At the PET-MAD-S 1.6 (machine-learned potential) level, rhombohedral AlCuTe2 [R-3m, No. 166] shows a mean atomic volume of 22.7 Å³ per atom.
According to revPBE, orthorhombic SiGe (100) [Pmma, No. 51] (film thickness: 11.9 Å, termination: H) has a conduction band minimum below the vacuum level of 3.40 eV.
At the r2SCAN level, the (11-20) surface of Ga2AlP2As [P3m1] (7.9 Å film) shows a mean NN distance of 2.348 Å, a film thickness (nucleus to nucleus) of 6.542 Å and a minimum distance between any two atoms of 2.315 Å.
At the PBE level, a Ga_In^{0} center (next to 3 As and 1 P) in rhombohedral Ga2In2PAs3 [R3m, No. 160] (32-atom supercell, elemental reference states) shows a defect formation energy of -0.34 eV.